{"formula": "NiIrF6", "sg": "R-3", "xc": "r2SCAN+U", "Ni atomic magnetic moment μ(Ni) [Bohr magnetons]": 1.75, "Ir atomic magnetic moment μ(Ir) [Bohr magnetons]": 0.54, "F atomic magnetic moment μ(F) [Bohr magnetons]": 0.07}
{"formula": "BaNiF5", "sg": "No. 19", "xc": "r2SCAN+U", "Ni atomic magnetic moment μ(Ni) [Bohr magnetons]": 0.94}
{"formula": "TaCo4Ga3", "sg": "No. 139", "xc": "r2SCAN", "Ta atomic magnetic moment μ(Ta) [Bohr magnetons]": -0.13, "Co atomic magnetic moment μ(Co) [Bohr magnetons]": 0.84}
{"formula": "Y2CoIrGa", "sg": "No. 44", "xc": "r2SCAN", "Y atomic magnetic moment μ(Y) [Bohr magnetons]": -0.06, "Co atomic magnetic moment μ(Co) [Bohr magnetons]": 1.25, "Ir atomic magnetic moment μ(Ir) [Bohr magnetons]": 0.12}